First-principles data

According to r2SCAN, La12Cu5Al in Immm has a volume of 29.7 Å³ per atom.

At the r2SCAN+rVV10 level, n = 2 Ruddlesden–Popper Ba<sub>3</sub>Hf<sub>2</sub>S<sub>7</sub> shows a bulk modulus of 70 GPa.

At the r2SCAN level, CuMg<sub>11</sub>Sr in C2/m, monoclinic shows a unscreened plasma energy of free electrons of 4.82 eV, a least unscreened plasma energy over polarisations of 4.53 eV, a lowest plasmon of 10.58 eV, a plasmonic quality −ε1/ε2 at 633 nm of 1.6, a sunlight absorbed by an opaque piece of 18 % and a daylight through a 10 nm film of 25 %.

According to r2SCAN+rVV10, LiSbBr4 in P2/m has a hole mass (at 12° from [10−1]) of 0.45 m_e, a hole mass (at 14° from [101]) of 1.7 m_e and a hole mass (along b) of 2.6 m_e.